Computed values

Q: What does r2SCAN give for Cl at the coincidence interface of Cu(111) with N-terminated wurtzite AlN(000-1) (most stable site, one solute atom per 0.72 nm², matched at 13:9 surface cells, rotated by 13.9°, AlN strained by -2.2% and -2.2%) (remark: an idealized interface, with no sites tried inside the AlN)?
A: The r_min(Cl–Cu) measured from the solute is 2.52 angstrom, the r_min(Cl–N) measured from the solute is 3.36 angstrom, the Bader charge of the chlorine solute is -0.57 e and the Voronoi volume of the Cl solute is 17.7 Å³.